Simulation summary

crystal  symmetry  case  functional  calculated energy gap [eV]
LiMnO₂  P2/c, monoclinic  -  PBE0  4.1
Li₂Ga₂SiGe₃O₁₂  P1, triclinic  at the lattice parameters of Li₂Al₂SiGe₃O₁₂  PBE0  5.9